Task: estimate the r2SCAN+rVV10 result for an F atom (bonded to Hf of the surface) of reacted XeF2 (split into Xe (on Hf) and 2 × F (on Hf)) on OH-terminated m-HfO₂(1̄11) (terminal OH: 2.3 nm⁻², bridging OH: 2.3 nm⁻²) (adsorbed at an areal density of 0.76/nm²) (remark: other products may be lower).
Answer: F–Hf bond length to the surface 1.94 Å and height above the topmost non-hydrogen atom of the adsorbate-free surface 0.4 Å